Calculated properties

| Formula | Space group | Case | Method | Remark | Result |
|---|---|---|---|---|---|
| quartz (SiO$_2$) | P3$_2$21, No. 154 | Pt interstitial, charge +1, spin 1/2, about C2 symmetry, nucleus: O with 2 Si at 1.61 to 1.62 Å, 3.28 Å from the atom with the most spin, mean of 2 alike | HSE06 | - | ¹⁷O isotropic hyperfine coupling constant -0.89 MHz; oxygen-17 anisotropic hyperfine constant b, defined by A∥ = a + 2b -0.50 MHz; ¹⁷O quadrupole coupling constant -5.54 MHz; quadrupolar asymmetry parameter η$_Q$ 0.14; spin density integrated over the atom's Voronoi cell 0.003 electrons; local p-channel spin population (PAW-sphere projection) 0.001 electrons |
| monoclinic HfO2 | P21/c | interstitial W, charge -1, spin 1/2, about C1 symmetry, nucleus: O with 4 Hf at 2.15 to 2.30 Å and 1 W at 2.28 Å, 2.28 Å from the atom with the most spin | r2SCAN on HSE06 geometries | in a test radical the isotropic part was over 25% off the all-electron value | ¹⁷O isotropic hyperfine coupling constant -8.51 MHz; oxygen-17 anisotropic hyperfine constant b, defined by A∥ = a + 2b -1.55 MHz |
| alpha-Al2O3 | R-3c | N on O's site next to N on O's site, charge +1, spin 1/2, about C1 symmetry, nucleus: O with 4 Al at 1.83 to 2.03 Å, 2.87 Å from the atom with the most spin | DD-PBE0 on HSE06 geometries | - | ¹⁷O isotropic hyperfine coupling constant -6.37 MHz; oxygen-17 anisotropic hyperfine constant b, defined by A∥ = a + 2b -2.91 MHz; ¹⁷O quadrupole coupling constant 2.27 MHz; spin density integrated over the atom's Voronoi cell 0.016 electrons |